Simulation summary

crystal  system  theory  remark  standard deviation over sites beside voids of the formation energy (charge 0) [eV]  standard deviation over sites beside voids of the formation energy (charge -2) [eV]
molecular O2 at an interstitial site in a-InGaZnO4 with a reduced density of 5.24 g/cm³  EF at the CBM, relative to O2 gas  HSE06 (relaxed in HSE06)  a learned potential made the glass; not checked against measurements, and a related check on crystals missed; without dispersion  0.12  0.39